Computed values

InGaZnO4 (amorphous, quench rate = 270 K/ps), O atom (bonded to 2 In and 2 Zn; 3.61 Å from the defect) at an O vacancy holding one H (charge +1; as H on metal; the missing O was bonded to 1 In and 2 Zn; nearest metals Zn at 1.8 Å, In at 2.2 Å, Zn at 2.3 Å, In at 2.8 Å and Ga at 3.1 Å) | r²SCAN (remark: not checked against measurements; a learned potential made the glass; includes a lasting rearrangement of the glass; without the cell's charged background, about 0.2 eV higher per unit of positive charge; with the core hole its sign may differ) | initial-state O 1s core-level shift (CLS) from the mean O binding energy in the defect-free film: 0.12 eV | initial-state chemical shift of the O 1s XPS binding energy from the same atom's defect-free value: 0.40 eV
SiH3(NiPr2) adsorbate on a hydroxylated α-Al2O3(0001) surface with a bridging OH coverage of 15.3 per nm², associative (non-dissociative) adsorption at 0.73 nm⁻² | ωB97M-V//r²SCAN+rVV10 (remark: not checked against measurements) | adsorption energy (negative if bound): -0.74 eV
H2* + Cl* → HCl* + H* on Mo(110) predosed to 8.9 Cl per nm², in-plane cell area 1.12 nm² | RPBE//rev-vdW-DF2 (remark: not checked against measurements; the layer rearranges into a higher form than its reference, and a lower one may exist) | reaction energy at infinite separation of the adsorbed species: -0.24 eV
amorphous SiO2 with a surface OH density of 4.1 nm⁻², C atom (in a molecule with no bond to the surface; bonded to H, 2 C and Hf; one of 8 alike) of intact adsorbed Hf(MeCp)2Me(OMe), θ = 0.69 nm⁻² | HSE06 ΔSCF on r²SCAN+rVV10 geometries (remark: its lab check passed, but had no case like this; one small patch, and a learned potential made the glass; the surface is metastable, as it has a lower form) | C 1s XPS peak position on a binding-energy scale zeroed at the adsorbate-free surface's vacuum level and calibrated with one measured line: 290.08 eV
Σ9 (221)[1-10] symmetric tilt grain boundary in CsCl-type NiAl, 0 K tensile test along the boundary normal without Poisson contraction, 56-site bicrystal, smallest width 4.0 Å, boundary separation 14 Å, cutoff energy 450 eV, strain referenced to the pristine bicrystal length, tensile positive | PBEsol (remark: a lower structure of the boundary may exist) | axial stress at an applied strain of 0%: -0.1 GPa | axial stress at an applied strain of 3%: 6.6 GPa | axial stress at an applied strain of 6%: 12.0 GPa | axial stress at an applied strain of 9%: 16.1 GPa | axial stress at an applied strain of 12%: 18.9 GPa | axial stress at an applied strain of 15%: 20.4 GPa
pristine Rh(111), C atom (bonded to 2 O and C, and to Rh of the surface) of intact adsorbed CF3COOH, θ = 1.01 nm⁻² | r²SCAN ΔSCF on r²SCAN+rVV10 geometries (remark: its lab check passed, but had no case like this) | BE(C 1s) relative to the Fermi edge with single-line experimental calibration: 286.34 eV
monoclinic (P21/c) HfO2 with Mg on 3.12% of the cation sites and compensating vacancies on 1.56% of the O sites, clamped to the polar phase's (001) plane at 0% biaxial strain, in its own lowest orientation, one quasi-random Hf31MgO63 cell | r²SCAN+rVV10 | effective coordination of Mg atoms: 5.8 | average bond length lav of Mg: 2.116 angstrom | effective coordination of Hf atoms: 6.7 | average bond length lav of Hf: 2.121 angstrom | effective coordination of O atoms: 3.4 | average bond length lav of O: 2.122 angstrom
gas-phase ion-pair formation e⁻ + Al(OEt)2 → Al(OEt)⁺ + OEt⁻ + e⁻ | r²SCAN-D4//ωB97X-D3(BJ) (remark: not checked against measurements) | Eth (thermochemical, 0 K): 9.67 eV
bare Cu(111) surface, H2O adsorbed on a full inhibitor layer of pyrrole (bound by pyrrole → C4H4N* + ½ H2; 4.0 per nm²), A = 1.48 nm² per cell | r²SCAN+rVV10 (remark: includes a rearrangement of the surface) | μ_cell(after adsorption) − μ_cell(before adsorption), positive for the positive end outward: 0.15 e Å | adsorption-induced work function change: -0.18 eV | shift in the adsorption energy due to zero-point vibrations: 0.10 eV | adsorption entropy ΔS_ads at 250 °C and 1 bar, harmonic approximation: -155 J/(mol K)
Al-terminated RuAl(100) with one Ru atom 1.3 Å below the surface replaced by As | RPBE on rescaled rev-vdW-DF2 geometries (remark: the same calculation in rev-vdW-DF2 missed its lab check on pure metals; metastable, as the impurity lies over 1 eV lower away from the site) | ΔE for host + AsH3(g) → host with As in place of one Ru + 3/2 H2(g) + Ru(s): 1.66 eV | ΔE_seg (this site minus the equivalent site at 4.3 Å depth): 0.79 eV
gaseous ZrI3, partial pressure 10 Pa in 100 Pa of N2 | unimolecular rate theory on CCSD(T)//PBE0-D3(BJ) (remark: the same calculation in ωB97M-V missed its lab check on main-group rates; a ground state's spin is unsure) | common logarithm of the upper bound to the total one-step unimolecular thermal decomposition rate in s⁻¹ at 100 °C: -36.2 | common logarithm of the upper bound to the total one-step unimolecular thermal decomposition rate in s⁻¹ at 200 °C: -25.9 | common logarithm of the upper bound to the total one-step unimolecular thermal decomposition rate in s⁻¹ at 300 °C: -19.3 | common logarithm of the upper bound to the total one-step unimolecular thermal decomposition rate in s⁻¹ at 400 °C: -14.7
clean Si(100)-p(2×2) with buckled dimers, recoil ejection of Si from the surface, kick along the outward normal to the Si atom, which has 4 Si-Si bonds to the surface and lies 1.46 Å below the highest atom, 1.18 nm² cell at 0 K | r²SCAN molecular dynamics (remark: this method missed its lab check on differences between elements' cohesive energies; it probably has to squeeze past another atom; from the kinematics of one elastic head-on hit from behind, so not a sputtering threshold) | He ion energy at which the maximum energy transfer equals the threshold recoil energy: 23.4 eV | Ne ion energy at which the maximum energy transfer equals the threshold recoil energy: 10.5 eV | Ar ion energy at which the maximum energy transfer equals the threshold recoil energy: 10.5 eV | Kr ion energy at which the maximum energy transfer equals the threshold recoil energy: 13.6 eV | Xe ion energy at which the maximum energy transfer equals the threshold recoil energy: 17.6 eV | minimum electron kinetic energy needed to reach the recoil threshold: 117 keV
the (201) twin boundary in monoclinic HfO2 | r²SCAN (remark: not checked against measurements; the cut leaves faces that lie above the crystal's plain ones) | separation energy: 2.71 J/m^2
RuCl3 + OH dissociation channel of the isolated RuCl3(OH) molecule | PBE0-D3(BJ)//ωB97X-D3(BJ) (remark: not checked against measurements) | 0 K bond dissociation energy: 2.51 eV
CoSi [P2_13], point defect Nb_Si | r²SCAN | defect relaxation volume (216-site supercell): 8.7 Å³ | nearest defect atom–Co distance: 2.43 angstrom | off-center displacement of the Nb defect atom: 0.06 angstrom | Q_Bader(Nb), defect atom: 1.24 e
Ti adatom on a free-standing 1H-WSe2 monolayer with a nearest-neighbour Se divacancy in the top layer | RPBE on r²SCAN+rVV10 geometries (remark: not checked against measurements; the top is a crossing of two electronic states) | Eb(top→bottom) through the sheet, referenced to the landing site: 3.45 eV | activation energy for passing through the sheet from below, starting from the landing site: 0.56 eV
AlN(10-10), with one NH2 on each top Al and one H on each top N, band of the symmetric N-H stretch of weakly hydrogen-bonded NH2 bonded to Al (3 modes per cell) at the reacting site before the step N-H* + Hf(NEtMe)4 → N-Hf(NEtMe)3* + HNEtMe, 0.9 nm² cell | r²SCAN+rVV10 (remark: rough for a hydrogen-bonded group) | ν_anh (Morse estimate): 3282 cm⁻¹
amorphous In-Ga-Zn-O (In:Ga:Zn = 3:2:1), In atom (bonded to 6 O at 2.13 to 2.38 Å), non-defective cell, melt-quench realization 2 | r²SCAN with semicore states (remark: such values missed their lab check, which had only other elements; a learned potential made the glass) | ¹¹⁵In quadrupolar coupling constant C_Q: 179 MHz
interstitial H near the interface of HfO2/SiO2 on Si0.75Ge0.25(001) strained to Si, 0.5 Å into the Si0.75Ge0.25 from interface 4, the lower (001) face of Si0.75Ge0.25 against SiO2, bonded to 1 Si at charge +1, bonded to 1 Si at charge -1 | r²SCAN (remark: one site in one model; the same calculation in HSE06 missed its lab check) | spacing of the (q/q−1) and (q+1/q) charge transition levels, U_eff = ε(q/q−1) − ε(q+1/q), at q = 0: -0.35 eV
the reaction Ir(CH2CHCHCH2)Cp(g) → Ir(s) + 9/2 C2H2(g) + H2(g) | ωB97M(2) with measured sublimation enthalpies (remark: the same calculation in ωB97M-V missed its lab check) | reaction enthalpy ΔH at T = 298 K: 8.91 eV
an O vacancy with added 2 H near the interface of amorphous Al2O3 on amorphous InGaZnO4, 6.4 Å into the amorphous InGaZnO4 from interface 1 | TASK (remark: one site in one model; the glass itself may hold the carrier; the passivant doesn't stay bonded at the defect; includes a wider rearrangement of the stack; its depth differs with its charge; the same calculation in HSE06 missed its lab check) | +4/+2 trap level above the valence band edge of amorphous InGaZnO4: 1.78 eV
Ti-site-substituted SrTiO3 in the perovskite structure (1 Zr per 4 f.u.), coherent (110) film on SrRuO3, SG P1, axes apc ≤ bpc, monodomain, 0 K, const. strain | LDA (remark: the same calculation in r2SCAN+rVV10 missed its lab check; for one orientation of the dopants; seems to include a switch that may be irreversible; the cell is polar, so this may be a frozen ferroelectric's response; r2SCAN+rVV10 missed a lab check of how strain shifts anatase's soft mode; omits the quantum motion that keeps real SrTiO3 non-polar) | out-of-plane induced polarization at 1 MV/cm (softer sense): 19.10 μC/cm² | energy density ∫E dP on charging to 1 MV/cm in the softer of the two out-of-plane directions: 3.81 J/cm³
freestanding (111)-oriented ZrO2 thin film 3 cation layers thick, cut from the ferroelectric orthorhombic Pca2_1 phase, polar axis ∥ c, double-sided H2O adsorption at 4 per 46 Å² per face | LDA on r²SCAN+rVV10 geometries (remark: not checked against measurements; includes the effect of the field from its faces' net charge) | slab energy in excess of the bulk crystal and free H2O at 0 K, divided by the total area of both surfaces: -0.659 J/m^2 | relative energy ΔE taking the bulk m-phase (P21/c) and isolated H2O at 0 K as zero: -273.6 meV per cation
alpha-SnO [P4/nmm], B on O's site | r²SCAN+rVV10 (remark: this charge state isn't settled) | net atomic charge of B from Bader analysis, defect charge state +2: 0.57 e | net atomic charge of B from Bader analysis, defect charge state -1: -0.93 e